DFT results

| Formula | System | Functional | Remark | Result |
|---|---|---|---|---|
| bare β-Si3N4 (10-10) surface | Si atom (bonded to 3 C and Cl) of intact adsorbed SiMe3Cl, areal coverage of 0.76 per square nanometer | r2SCAN ΔSCF on r2SCAN+rVV10 geometries | its lab check passed, but had no case like this; at best metastable, as a reacted form is lower | E_B(Si 2p3/2) (adsorbate-free surface E_vac = 0, calibrated to one experimental line) 107.76 eV; Si 2p3/2 BE shift from the substrate signal 0.37 eV; initial-state term of ΔE_B(Si 2p3/2) relative to the substrate line -0.02 eV; Si 2p3/2 core-level shift from the substrate line (final-state part only) 0.39 eV |
| H/Ge(100)-(2×1) (1 ML, one H per dimer atom) | Si atom (in Cl5Si2; bonded to 3 Cl and Si) of the adsorbed product of the step Ge-H* + Si2Cl6 → Ge-Si(SiCl3)Cl2* + HCl (SiCl3 = trichlorosilyl), areal coverage of 0.78 per square nanometer | PBEsol ΔSCF on r2SCAN+rVV10 geometries | its lab check passed, but had no case like this; the product may have lower forms | E_B(Si 2p3/2) (adsorbate-free surface E_vac = 0, calibrated to one experimental line) 107.23 eV |
| adsorbate-free (100) surface of Si0.5Ge0.5 with p(2×2)-ordered tilted dimers | surface Si atom (bonded to 2 Si and Ge, and to O of the adsorbate; 0.7 Å below the adsorbate-free surface's top heavy atom) beside intact adsorbed H2O, areal coverage of 0.82 per square nanometer | r2SCAN ΔSCF on r2SCAN+rVV10 geometries | one random arrangement of the alloy | E_B(Si 2p3/2) (adsorbate-free surface E_vac = 0, calibrated to one experimental line) 105.06 eV; Si 2p3/2 BE shift from the substrate signal 0.85 eV; initial-state term of ΔE_B(Si 2p3/2) relative to the substrate line 0.70 eV; Si 2p3/2 core-level shift from the substrate line (final-state part only) 0.15 eV |
| bare, unpassivated (001) surface of the C54 polymorph of TiSi2 | surface Si atom (bonded to 2 Si and 3 Ti, and to O and C of the adsorbate; level with the adsorbate-free surface's top heavy atom; one of 2 alike) beside intact adsorbed Mo(CO)6, areal coverage of 0.64 per square nanometer | r2SCAN ΔSCF on r2SCAN+rVV10 geometries | its lab check passed, but had no case like this; the thin slab distorts; the surface is metastable, as it has a lower form; at best metastable, as a reacted form is lower | binding energy of the Si 2p3/2 photoemission line (zero at the Fermi level, calibrated using one measured line) 100.20 eV; Si 2p3/2 BE shift from the substrate signal 1.23 eV; initial-state term of ΔE_B(Si 2p3/2) relative to the substrate line 1.06 eV; Si 2p3/2 core-level shift from the substrate line (final-state part only) 0.17 eV |
| 4H-SiC (11-20), clean | Si atom (bonded to 3 C and Cl) of intact adsorbed SiMe3Cl, areal coverage of 0.93 per square nanometer | PBEsol ΔSCF on r2SCAN+rVV10 geometries | its lab check passed, but had no case like this; at best metastable, as a reacted form is lower; less sure, as electrons probably drifted into a level that the hole pulls down | E_B(Si 2p3/2) (adsorbate-free surface E_vac = 0, calibrated to one experimental line) 107.04 eV; Si 2p3/2 BE shift from the substrate signal 1.47 eV |
| clean wurtzite ZnO(10-10) | Si atom (in Cl3Si; bonded to 3 Cl, and to Zn of the surface) of the adsorbed product of the step Si2Cl6 → SiCl3* + SiCl3* (SiCl3 = trichlorosilyl), areal coverage of 0.75 per square nanometer | HSE06 ΔSCF on r2SCAN+rVV10 geometries | its lab check passed, but had no case like this; the product may have lower forms | E_B(Si 2p3/2) (adsorbate-free surface E_vac = 0, calibrated to one experimental line) 107.46 eV |
| Si(100)(2×1) with 0.5 ML NH2 and 0.5 ML H paired on each dimer, with NH2 confined to one side of the row | surface Si atom (bonded to H and Si, and to 2 O of the adsorbate; 0.8 Å below the adsorbate-free surface's top heavy atom) beside reacted RuO4 (split into ORu (on Si) and 3 × O (on Si)), areal coverage of 0.85 per square nanometer | PBEsol ΔSCF on r2SCAN+rVV10 geometries | its lab check passed, but had no case like this; other products may be lower | E_B(Si 2p3/2) (adsorbate-free surface E_vac = 0, calibrated to one experimental line) 104.90 eV; Si 2p3/2 BE shift from the substrate signal 1.51 eV |
| hydroxylated monoclinic HfO2(-111), with 2.3 terminal OH, 2.3 bridging OH and 2.3 H2O per nm² | Si atom (in SiH3; bonded to 3 H, and to O of the surface) of the adsorbed product of the step O-H* + SiH3(NiPr2) → O-SiH3* + HNiPr2, coverage 0.76 per nm² | HSE06 ΔSCF on r2SCAN+rVV10 geometries | its lab check passed, but had no case like this; the product may have lower forms | E_B(Si 2p3/2) (adsorbate-free surface E_vac = 0, calibrated to one experimental line) 106.17 eV |
| clean Ta(110) | Si atom (in SiH; bonded to H, and to 4 Ta of the surface) of reacted SiH2Cl2 (split into SiH (on Ta), H (on Ta) and 2 × Cl (on Ta)), areal coverage of 0.81 per square nanometer | r2SCAN ΔSCF on r2SCAN+rVV10 geometries | its lab check passed, but had no case like this; other products may be lower | binding energy of the Si 2p3/2 photoemission line (zero at the Fermi level, calibrated using one measured line) 98.12 eV |
| Ru(0001)-(2×2) with 0.25 ML of O in hcp sites | Si atom (in a molecule with no bond to the surface; bonded to O and 3 C) of intact adsorbed SiMe3(OEt), areal coverage of 0.99 per square nanometer | r2SCAN ΔSCF on r2SCAN+rVV10 geometries | its lab check passed, but had no case like this; the hole is probably overscreened in this small cell | binding energy of the Si 2p3/2 photoemission line (zero at the Fermi level, calibrated using one measured line) 100.91 eV |
| pristine am-InGaZnO4 surface | Si atom (in a molecule with no bond to the surface; bonded to 4 C) of intact adsorbed SiMe4, areal coverage of 0.86 per square nanometer | PBEsol ΔSCF on r2SCAN+rVV10 geometries | its lab check passed, but had no case like this; one small patch, and a learned potential made the glass | E_B(Si 2p3/2) (adsorbate-free surface E_vac = 0, calibrated to one experimental line) 106.11 eV |
| bare CoSi2(111), ending in a Si-Co-Si trilayer | surface Si atom (bonded to 3 Co and Si, and to Co of the adsorbate; 0.1 Å above the adsorbate-free surface's top heavy atom) beside intact adsorbed Co2(CO)8, coverage 0.91 per nm² | RPBE ΔSCF on r2SCAN+rVV10 geometries | its lab check passed, but had no case like this; at best metastable, as a reacted form is lower | binding energy of the Si 2p3/2 photoemission line (zero at the Fermi level, calibrated using one measured line) 99.34 eV; Si 2p3/2 BE shift from the substrate signal -0.16 eV |
| (0001)-oriented crystalline SiO2 (α-quartz) with 9.7 geminal surface hydroxyls per nm² | surface Si atom (bonded to 4 O, and to C of the adsorbate; 0.9 Å below the adsorbate-free surface's top heavy atom) beside intact adsorbed CH2, areal coverage of 0.70 per square nanometer | r2SCAN ΔSCF on r2SCAN+rVV10 geometries | its lab check passed, but had no case like this; at best metastable, as a reacted form is lower | E_B(Si 2p3/2) (adsorbate-free surface E_vac = 0, calibrated to one experimental line) 108.01 eV; Si 2p3/2 BE shift from the substrate signal -0.68 eV; initial-state term of ΔE_B(Si 2p3/2) relative to the substrate line -0.54 eV; Si 2p3/2 core-level shift from the substrate line (final-state part only) -0.14 eV |
| α-Al2O3 (0001) (hydroxylated, bridging OH: 15.3 nm⁻²) | Si atom (in a molecule with no bond to the surface; bonded to O and 3 C) of intact adsorbed SiMe3(OEt), areal coverage of 0.73 per square nanometer | PBEsol ΔSCF on r2SCAN+rVV10 geometries | its lab check passed, but had no case like this | E_B(Si 2p3/2) (adsorbate-free surface E_vac = 0, calibrated to one experimental line) 105.67 eV |
| pristine (010) facet of Pnma NiSi (smallest lattice constant b) | surface Si atom (bonded to 4 Ni and Si, and to C and Ni of the adsorbate; level with the adsorbate-free surface's top heavy atom) beside intact adsorbed Ni(CO)4, areal coverage of 0.89 per square nanometer | PBEsol ΔSCF on r2SCAN+rVV10 geometries | its lab check passed, but had no case like this; the thin slab distorts; the surface is metastable, as it has a lower form; partly dissociated, with a bond stretched by over 18%; at best metastable, as a reacted form is lower | binding energy of the Si 2p3/2 photoemission line (zero at the Fermi level, calibrated using one measured line) 99.95 eV; Si 2p3/2 BE shift from the substrate signal 0.19 eV |
| clean Al(111) | Si atom (in SiH3; bonded to 3 H, and to Al of the surface) of the adsorbed product of the step SiH3(NiPr2) → SiH3* + NiPr2*, areal coverage of 0.91 per square nanometer | PBEsol ΔSCF on r2SCAN+rVV10 geometries | its lab check passed, but had no case like this; the product may have lower forms | binding energy of the Si 2p3/2 photoemission line (zero at the Fermi level, calibrated using one measured line) 99.49 eV |